Calculated properties

single molybdenum adatom at an A-type step, with its square microfacet, on Pd(111) by transition-state theory on r2SCAN+rVV10 with PBEsol's prefactor (remark: this method missed its lab check on barriers; the adatom is metastable, as it's lower once it enters or rearranges the surface; functionals disagree on its spin; the slab's magnetism may be an artefact; the prefactor is assumed, and may be tenfold off) → exchange-mediated step-descent rate per path, 25 °C 8.4e+09 s⁻¹, exchange-mediated step-descent rate per path, 100 °C 3e+10 s⁻¹, exchange-mediated step-descent rate per path, 250 °C 1.2e+11 s⁻¹